First-principles data

1. clean (111) surface of copper, surface Cu atom (bonded to 9 Cu, and to N of the adsorbate; 0.2 Å above the adsorbate-free surface's top heavy atom) beside intact adsorbed imidazole, coverage 1.14 per nm²: r2SCAN+rVV10 shortest bond length Cu-Cu 2.55 Å, longest bond length Cu-Cu 2.60 Å, bond length Cu-N (to the adsorbate) 2.01 Å